DFT results

When TiMo<sub>3</sub>Se<sub>8</sub> (Imm2, orthorhombic) is calculated with r²SCAN+rVV10, the DOS near E<sub>F</sub> (about ±0.4 eV) is 0.327 states/eV per atom.
We ran PBE on La<sub>4</sub>InSnSi<sub>4</sub> (P4/m, tetragonal) and found that its mass density is 5.855 g/cm^3, its avg. NN distance r<sub>NN</sub> is 2.826 angstrom, its lattice parameter a is 7.574 angstrom, its cell length c is 4.457 angstrom and its mean first-shell distance at the Si site is 2.385 angstrom.
We ran HSE06@PBE on Na2WO4 (Fd-3m) and found that its computed minimum direct band gap is 6.504 eV.
When a sheet of ReSeTe is calculated with RPBE, the workfunction is 4.02 eV.
We ran PBE on WSeO<sub>6</sub> (P4/mmm, tetragonal) (remark: doubtful: it includes the strain energy of another functional's geometry) and found that its formation energy per atom is -0.96 eV/atom.
When PbSi4C5 (R3m) is calculated with r²SCAN, the computed band gap is 0.66 eV.
When PbSnSSe (Amm2, orthorhombic) (-3% [100] uniaxial strain) is calculated with rev-vdW-DF2, the volume per atom is 26.2 Å3/atom.
When Sr<sub>3</sub>Mn<sub>2</sub>O<sub>5</sub>Br<sub>2</sub> (I4/mmm, tetragonal) is calculated with MACE-MPA-0 (machine-learned potential) (remark: doubtful: it relaxed to a cell whose proportions differ from the given one's by over 8%), the isotropic shear modulus μ (Hill approximation) is 17.53 GPa, the E<sub>VRH</sub> is 44.13 GPa, the C11 is 115.6 GPa, the C12 is 51.54 GPa, the C13 is 8.30 GPa and the C33 is 19.42 GPa.